Calculated properties

Crystal; System; Method; Remark; Built-in voltage (top electron barrier minus bottom, at zero displacement field) [V]
a shorted capacitor of wurtzite Al0.67Sc0.33N (0001) between Ru(0001) electrodes; 8 cation planes thick, ordered alloy with zigzag chains of the rarer cation, hcp Ru strained to fit the film, abrupt single-domain model, with 1/3 N removed for each outermost cation at its top interface; RPBE on r2SCAN+rVV10 geometries; "not checked against measurements; such voltages were far off in lab checks, mostly with the wrong sign"; -0.44
polar Pca2_1 ZrO₂(001) slab between the (110) faces of two tungsten electrodes shorted together; 8 cation planes thick, bcc W strained to fit the film, abrupt single-domain model, polarization counted from cubic fluorite, with 1/2 O removed and 1/2 F added for each outermost cation at its top interface; TASK on r2SCAN+rVV10 geometries; "not checked against measurements; such voltages were far off in lab checks, mostly with the wrong sign"; -0.27
shorted capacitor of wurtzite Al0.67Sc0.33N (0001) on Ti-ended TiN(111) and under W(110); 8 cation planes thick, ordered alloy with zigzag chains of the rarer cation, rock-salt TiN and bcc W strained to fit the film, abrupt single-domain model; TASK on r2SCAN+rVV10 geometries; "not checked against measurements; the bottom electrode is strained by up to 5.6%; such voltages were far off in lab checks, mostly with the wrong sign"; 0.07
short-circuited metal-insulator-metal stack (metal: Pt(111), insulator: wurtzite Al₀.₆₇Sc₀.₃₃N(0001)); 8 cation planes thick, ordered alloy with zigzag chains of the rarer cation, fcc Pt strained to fit the film, abrupt single-domain model, with Ru in place of the metal of the electrode's first plane at its top interface; RPBE on r2SCAN+rVV10 geometries; "not checked against measurements; an electrode reconstructed; such voltages were far off in lab checks, mostly with the wrong sign"; -0.28
polar Pca2_1 Hf₀.₅Zr₀.₅O₂(001) slab between the (110) faces of two molybdenum electrodes shorted together; 8 cation planes, ordered alloy, bcc Mo strained to fit the film, single-domain abrupt model, P vs cubic fluorite, top-interface electrode layer of Pt instead of Mo; PBEsol on r2SCAN+rVV10 geometries; "not checked against measurements; an electrode reconstructed; such voltages were far off in lab checks, mostly with the wrong sign"; 0.92
tetragonal PbZr₀.₅Ti₀.₅O₃(001) thin film (space group P4mm) with platinum (001) top and bottom electrodes shorted together; 16 cation planes thick, ending in (Zr,Ti)O2 below and PbO above, ordered alloy, fcc Pt strained to fit the film, abrupt single-domain model; LDA on r2SCAN+rVV10 geometries; "not checked against measurements; such voltages were far off in lab checks, mostly with the wrong sign"; 0.43
polar Pca2_1 ZrO₂(111) slab between the (0001) faces of two ruthenium electrodes shorted together; 6 cation planes thick, hcp Ru strained to fit the film, abrupt single-domain model, polarization counted from cubic fluorite, with 1 O added for each outermost cation at its top interface; PBEsol on r2SCAN+rVV10 geometries; "not checked against measurements; such voltages were far off in lab checks, mostly with the wrong sign"; 0.43
Rh(111)/Pca2_1-Hf₀.₅Zr₀.₅O₂(111)/Rh(111) junction in short circuit; 6 cation planes thick, ordered alloy, fcc Rh strained to fit the film, abrupt single-domain model, polarization counted from cubic fluorite, with 1/2 O removed and 1/2 F added for each outermost cation at its top interface; RPBE on r2SCAN+rVV10 geometries; "not checked against measurements; such voltages were far off in lab checks, mostly with the wrong sign"; -0.20